Calculated properties

Within r2SCAN+rVV10, tetragonal TiW in P4<sub>2</sub>/mmc, no. 131 is found to have an average DOS within approximately ±0.4 eV of the Fermi level of 1.248 states/eV per atom.
hexagonal Nb<sub>4</sub>GaC<sub>3</sub> in P6<sub>3</sub>/mmc, no. 194 (+1.6% (0001) biaxial strain) was studied in OFR2, where its average DOS within approximately ±0.4 eV of the Fermi level equals 0.322 states/eV per atom.
Within PBEsol, trigonal Ga<sub>2</sub>SbP<sub>3</sub> in P3m1, no. 156 (with the lattice vectors of Ga<sub>2</sub>AlP<sub>3</sub>) is found to have an average DOS within approximately ±0.4 eV of the Fermi level of 0.241 states/eV per atom.
Within r2SCAN, trigonal Hf<sub>2</sub>NiCu<sub>3</sub>AlGa in P3m1, no. 156 is found to have an average DOS within approximately ±0.4 eV of the Fermi level of 0.396 states/eV per atom.
rhombohedral Mg<sub>4</sub>Cd<sub>3</sub>Se<sub>5</sub>Te<sub>2</sub> in R3m, no. 160 was studied in MS-PBEl, where its average DOS within approximately ±0.4 eV of the Fermi level equals 0.091 states/eV per atom.
Within r2SCAN+rVV10, Ga2Sb4N3P3 in P3m1 is found to have an average DOS within approximately ±0.4 eV of the Fermi level of 0.355 states/eV per atom.
cubic Mn<sub>4</sub>Co<sub>8</sub>ZnIn<sub>3</sub> in Pm-3m, no. 221 ((110)-plane biaxial strain: +1%, cell clamped out of plane) was studied in r2SCAN, where its average DOS within approximately ±0.4 eV of the Fermi level equals 0.903 states/eV per atom, its degree of spin polarisation around E<sub>F</sub> equals -48.29 % and its highest spin moment of any atom equals 3.643 Bohr magnetons.
Within HISS, trigonal HfNbS<sub>4</sub> in P-3m1, no. 164 (uniaxially strained by +2.4% along [1-100], zero transverse strain) is found to have an average DOS within approximately ±0.4 eV of the Fermi level of 0.286 states/eV per atom.
orthorhombic Ga<sub>2</sub>Sn<sub>4</sub>BiAs in Aem2, no. 39 (+3.6% (001) biaxial strain) was studied in r2SCAN, where its average DOS within approximately ±0.4 eV of the Fermi level equals 0.143 states/eV per atom, its elastic strain energy equals 16.12 meV atom⁻¹ and its mean in-plane normal stress in the tension-positive convention equals 2.133 GPa.
Within HSE06, monoclinic CoNi<sub>3</sub>Au<sub>2</sub>Sn<sub>8</sub> in Pm, no. 6 is found to have an average DOS within approximately ±0.4 eV of the Fermi level of 0.276 states/eV per atom.
Within r2SCAN, tetragonal Hf<sub>2</sub>CoIn in P4/mmm, no. 123 (NSP calculation) is found to have an average DOS within approximately ±0.4 eV of the Fermi level of 1.001 states/eV per atom.
Within vdW-DF-cx, WNbSeTe3 in P3m1 (+2.25% shear strain between [1-100] and [11-20]) is found to have an average DOS within approximately ±0.4 eV of the Fermi level of 0.502 states/eV per atom.
C9Si7 in P3m1 was studied in PBEsol, where its average DOS within approximately ±0.4 eV of the Fermi level equals 0.180 states/eV per atom.
orthorhombic TaSe<sub>5</sub> in Cmcm, no. 63 (+1% (100) biaxial strain) was studied in r2SCAN, where its average DOS within approximately ±0.4 eV of the Fermi level equals 0.327 states/eV per atom.
Within SOGGA, Pd12AuSn3 in P4/mmm is found to have an average DOS within approximately ±0.4 eV of the Fermi level of 0.726 states/eV per atom.
Within PBEsol, rhombohedral H<sub>6</sub>MnO<sub>3</sub>F<sub>3</sub> in R3m, no. 160 is found to have an average DOS within approximately ±0.4 eV of the Fermi level of 0.179 states/eV per atom, a degree of spin polarisation around E<sub>F</sub> of 99.96 % and a highest spin moment of any atom of 3.663 Bohr magnetons.
Within LDA, orthorhombic Ba<sub>3</sub>MoN<sub>3</sub> in Cmcm, no. 63 is found to have an average DOS within approximately ±0.4 eV of the Fermi level of 0.412 states/eV per atom.
tetragonal Nb<sub>8</sub>Ru<sub>3</sub>Cu<sub>5</sub> in P4mm, no. 99 was studied in HSE06, where its average DOS within approximately ±0.4 eV of the Fermi level equals 0.465 states/eV per atom.
orthorhombic Ti<sub>2</sub>Ta<sub>2</sub>CoAl<sub>7</sub> in Imm2, no. 44 (-1.5% (001) biaxial strain) was studied in PBEsol, where its average DOS within approximately ±0.4 eV of the Fermi level equals 0.588 states/eV per atom, its degree of spin polarisation around E<sub>F</sub> equals -1.80 %, its highest spin moment of any atom equals 0.415 Bohr magnetons, its elastic strain energy equals 5.517 meV atom⁻¹ and its mean in-plane normal stress in the tension-positive convention equals -3.934 GPa.
Within SCAN+rVV10, trigonal TaNbS<sub>4</sub> in P-3m1, no. 164 (-1% (0001) biaxial strain) is found to have an average DOS within approximately ±0.4 eV of the Fermi level of 0.637 states/eV per atom.
orthorhombic HfZr<sub>2</sub>Pt<sub>2</sub>NiAl<sub>3</sub> in Ima2, no. 46 was studied in PBEsol, where its average DOS within approximately ±0.4 eV of the Fermi level equals 0.436 states/eV per atom.
ZrNb2ReS8 in P3m1 (+6.75% shear strain between [1-100] and [11-20]) was studied in r2SCAN+D3(BJ), where its average DOS within approximately ±0.4 eV of the Fermi level equals 0.512 states/eV per atom, its elastic strain energy equals 11.05 meV atom⁻¹ and its shear stress τ equals 2.973 GPa.
Within PBEsol, monoclinic Fe<sub>2</sub>Te in C2/m, no. 12 (remark: doubtful) is found to have an average DOS within approximately ±0.4 eV of the Fermi level of 0.906 states/eV per atom.
Within r2SCAN+SOC, monoclinic ZrTiN<sub>2</sub> in C2, no. 5 is found to have an average DOS within approximately ±0.4 eV of the Fermi level of 0.404 states/eV per atom.